## Ta2NbIr (space group Fm-3m), (1 1 0) face, 9.0 Å slab
PBEsol results
surface energy: 2.78 J m⁻²

## Y2Ni2Al (space group Immm), (1 0 0) face, 6.2 Å slab
AM05 results
DOS within ~0.2 eV of E_F: 0.852 states/eV per atom